Within the study of adsorption in BEEF-vdW (on RPBE's structures), the (100) face of Zr<sub>3</sub>YN<sub>4</sub> (Pm-3m) is found to have a spread of the adsorption energy of O over BEEF-vdW's ensemble of 0.34 eV.
ScBi<sub>3</sub>O<sub>6</sub> (Ia-3) was studied in r²SCAN, where its density equals 8.09 g/cm³, its energy above competing phases equals 123 meV/atom and its cohesive energy equals 4.60 eV/atom.
BiIn2Te4 (I4/m) was studied in r2SCAN+rVV10, where its formation energy equals -0.30 eV/atom.
Within GGA-PBEsol, Zn<sub>2</sub>SeS (P-4m2) is found to have a net magnetic moment of 0.00 μB/atom.